DFT results

| formula | symmetry | system | functional | κL along the highest-κ direction at 60 K (r2SCAN, BTE) [W m-1 K-1] | isotopically pure average lattice thermal conductivity at 60 K (r2SCAN, BTE) [W m-1 K-1] | r2SCAN BTE 4ph share of heat-carrying phonon scattering at T = 60 K [%] | κ-weighted median phonon MFP (r2SCAN, BTE, 60 K) [nm] | lattice thermal conductivity κa at 60 K from r2SCAN BTE calculations [W m-1 K-1] | BTE-calculated b-direction phonon thermal conductivity κph at 60 K in r2SCAN [W m-1 K-1] |
|---|---|---|---|---|---|---|---|---|---|
| alpha-zinc metaphosphate | - | temperature: 60 | DFT-r2SCAN | 42.52 | 29.08 | 3.8 | 347.5 | 20.75 | 20.26 |
| LaSiTe3 | P21/c | temperature: 60 | DFT-r2SCAN | 4.88 | 4.26 | 1.4 | 172.2 | 3.86 | 4.88 |